Crystal & Space group & Case & Functional & Result \\
\hline
W2CoPt & Pmm2 & - & BEEF-vdW & formation enthalpy -0.02 eV atom⁻¹ \\
WGe2 & I4/mmm & -1% biaxial strain in the (001) plane & OFR2 & density of electronic states g(E) within roughly 0.2 eV on either side of the Fermi level 0.269 states/eV per atom; average electron speed at the Fermi level 4.649 10⁵ m/s; strain energy per atom 5.053 meV/atom; mean in-plane stress σ$_∥$ (positive = tensile) -4.313 GPa \\
CuAuCdSnTe4 & I-4 & - & PBEsol & lowest zone-center optical phonon frequency (negative if imaginary) 28.48 1/cm \\
Cd$_2$Al$_2$Se$_5$ & P$\bar{3}$m1 & constrained to the Mg$_2$Al$_2$Se$_5$ lattice & HSE06+D3 & computed E$_g$ 1.41 eV \\